Simulation summary

ordered TiI2.5Br0.5 (#8) / r2SCAN+rVV10 / D_calc 4.787 g/cc / average nearest-neighbor distance 2.707 angstrom / a-axis length 6.964 angstrom / unit-cell parameter b 12.02 angstrom / c lattice constant 7.084 angstrom / lattice angle β of the conventional cell 108.6 deg
PbHgSe2 (P4/mmm) / PET-OMat-S (machine-learned potential) / Hill-averaged shear modulus GH 19.88 GPa / Young's modulus (Voigt–Reuss–Hill average) 52.28 GPa / C11 73.71 GPa / C12 44.05 GPa / C13 24.61 GPa / C33 90.22 GPa
Fe2Pt3Ni2 (#12) / MACE-MPA-0 (machine-learned potential) / E_f -0.15 eV per atom
iridium tetrafluoride (#43), at 5 GPa / DFT-r2SCAN / net magnetization 0.20 μ_B/atom
AgSbO2 (#166) / AM05 / atomic volume 15.3 Å³/atom
Mg4IrPtAl2 (#187), at 2 GPa / DFT (LDA) / theoretical band gap 0.00 eV
In5BiS9 (#8) / r2SCAN+D3(BJ) / E_f -0.75 eV per atom
Mg2Ir2Ga3 (C2/m), +2.4% biaxial strain in the (001) plane / DFT-r2SCAN (remark: doubtful) / E_strain 7.676 meV/atom